gas-phase dissociative ionization e⁻ + Mo(MeCp)(CO)2(NO) → Mo(MeCp)(CO)2⁺ + NO + 2 e⁻ by PBE0-D3(BJ)//ωB97X-D3(BJ) (remark: not checked against measurements; a ground state's spin is unsure) => thermodynamic threshold energy at 0 K 10.26 eV
electron-impact dissociative attachment of ScH3 gas forming ScH2 and H⁻ by r²SCAN-D4//ωB97X-D3(BJ) (remark: not checked against measurements) => thermodynamic threshold energy at 0 K 2.23 eV
electron-impact dissociative attachment of GaH2F gas forming GaHF and H⁻ by PBE0-D3(BJ)//ωB97X-D3(BJ) (remark: not checked against measurements) => thermodynamic threshold energy at 0 K 2.60 eV
electron-induced loss of a singly charged chlorine cation from gas-phase TeCl4 leaving neutral TeCl3 and 2 free electrons by CCSD(T)//ωB97X-D3(BJ) (remark: not checked against measurements) => thermodynamic threshold energy at 0 K 15.41 eV
gas-phase ion-pair dissociation e⁻ + TaCl4(NH2) → TaCl3(NH2)⁺ + Cl⁻ + e⁻ by r²SCAN-D4//ωB97X-D3(BJ) (remark: not checked against measurements) => thermodynamic threshold energy at 0 K 7.07 eV
electron-induced loss of a singly charged oxygen cation from gas-phase ReO2Cl2 leaving neutral ReOCl2 and 2 free electrons by r²SCAN-D4//ωB97X-D3(BJ) (remark: not checked against measurements) => thermodynamic threshold energy at 0 K 19.75 eV
gas-phase ion-pair dissociation e⁻ + AsO(OH)2 → As(OH)2⁺ + O⁻ + e⁻ by r²SCAN-D4//ωB97X-D3(BJ) (remark: not checked against measurements) => thermodynamic threshold energy at 0 K 9.87 eV
gas-phase dissociative ionization e⁻ + MoCl(OEt) → Mo(OEt) + Cl⁺ + 2 e⁻ by PBE0-D3(BJ)//ωB97X-D3(BJ) (remark: not checked against measurements) => thermodynamic threshold energy at 0 K 17.27 eV